Simulation summary

Within r²SCAN, cubic nickel monoaluminide (NiAl) [Pm-3m, No. 221] (under [210] uniaxial tensile stress) is found to have a separation of the neighboring nickel atoms pulled apart most under tensile loading to 27.5% strain of 3.734 Å.